With r²SCAN, we obtain for the iron iridium gallium germanide Fe₄Ir₂GaGe (P4̄m2) a density of states within about 0.4 eV of the Fermi level of 0.500 states/eV per atom, a spin polarisation near the Fermi level of -30.05 % and a largest spin moment on one atom of 2.945 μB.
With MS0, we obtain for Pt₄TiSe₅Te₅ (P3m1) a density of states within about 0.4 eV of the Fermi level of 0.357 states/eV per atom, a spin polarisation near the Fermi level of 8.63 % and a largest spin moment on one atom of 0.131 μB.
Calculations on the lanthanum zirconium nitride LaZrN₂ (R3̄m) with BEEF-vdW yield a density of states within about 0.4 eV of the Fermi level of 0.294 states/eV per atom.
Calculations on a titanium atom occupying a zirconium lattice site (TiZr) in Mg₂ZrIr₃ intermetallic (P2/m) (1 of 8 replaced) with optB88-vdW yield a density of states within about 0.4 eV of the Fermi level of 0.312 states/eV per atom.
Calculations on a cadmium atom occupying a vanadium lattice site (Cd_V) in spinel V₂FeO₄ (1 of 8 replaced) with r²SCAN yield a density of states within about 0.4 eV of the Fermi level of 0.473 states/eV per atom, a spin polarisation near the Fermi level of -100 %, a net spin moment of the cell of 3 μB and a largest spin moment on one atom of 3.623 μB.
Calculations on Zr₄AlFe₁₅Au₄ intermetallic (R3m) with PBEsol yield a density of states within about 0.4 eV of the Fermi level of 0.891 states/eV per atom, a spin polarisation near the Fermi level of -31.79 % and a largest spin moment on one atom of 1.982 μB.
Calculations on neutral antisite molybdenum on the niobium sublattice (MoNb) (site 2 of 2) in niobium molybdenum nitride Nb₃MoN₄ (P6̄m2) (32-site supercell) with MS2 yield a density of states within about 0.4 eV of the Fermi level of 0.386 states/eV per atom.
Calculations on a neutral indium vacancy defect (VIn) in Y₆PtIn₂ intermetallic (P6̄2m) (27-site supercell) with PBEsol yield a density of states within about 0.4 eV of the Fermi level of 1.380 states/eV per atom.
With v2-sregTM, we obtain for a neutral W-on-Ta antisite (site 1 of 2) in Ta2WMoS8 (P3m1) (48-atom cell) a density of states within about 0.4 eV of the Fermi level of 0.302 states/eV per atom.
Calculations on a neutral Hf vacancy (site 2 of 2) in Hf4SnAsN2 (P-6m2) (32-atom cell) with HLE17 (remark: doubtful) yield a density of states within about 0.4 eV of the Fermi level of 0.365 states/eV per atom.
With PBEsol, we obtain for the potassium tantalum tin oxide K₂TaSnO₆ (Fm3̄m) a density of states within about 0.4 eV of the Fermi level of 0.500 states/eV per atom.
Calculations on Pt₆Cu₂Zn intermetallic (Fmmm) with r²SCAN yield a density of states within about 0.4 eV of the Fermi level of 0.831 states/eV per atom.
Calculations on the strontium gold tin germanide Sr₂Au₃Sn₄Ge (C222) with PBEsol yield a density of states within about 0.4 eV of the Fermi level of 0.340 states/eV per atom.
Calculations on a barium atom occupying a lanthanum lattice site (BaLa) in CaLaPdCu intermetallic (Amm2) (1 of 6 replaced) with r2SCAN+SOC yield a density of states within about 0.4 eV of the Fermi level of 0.633 states/eV per atom.
With r2SCAN+rVV10+SOC, we obtain for the strontium platinum silicide SrPt₃Si₂ (P6/mmm) a density of states within about 0.4 eV of the Fermi level of 0.462 states/eV per atom.
With r²SCAN, we obtain for a neutral silver vacancy defect (VAg) in calcium silver germanide CaAg₂Ge₂ (I4/mmm) (25-site supercell) a density of states within about 0.4 eV of the Fermi level of 0.348 states/eV per atom.